Simulation summary

* Li₅BiS₄ (R3̄m, #166): r2SCAN+D4 E_hull (compound itself excluded from the hull) 21 meV per atom
* CuCr₂VO₆ (R3, #146): r2SCAN E_hull (compound itself excluded from the hull) 75 meV per atom
* Li2HgSc2Te5 (R3m): r2SCAN+rVV10 E_hull (compound itself excluded from the hull) 40 meV per atom
* P₈Cl (C2/m, #12): r2SCAN+rVV10 E_hull (compound itself excluded from the hull) 22 meV per atom